With rev-vdW-DF2, we obtain for adsorbed CH₃CH(CH₃)NC(CH₂)NCH(CH₃)CH₃ on Si-terminated NiSi₂(111) a shortest bond from adsorbate C to surface Si of 1.91 Å, a shortest bond from adsorbate C to surface Ni of 2.11 Å, a shortest bond from adsorbate N to surface Si of 1.73 Å, a longest C-C bond length within the adsorbate of 1.55 Å and a longest C-N bond length within the adsorbate of 1.48 Å.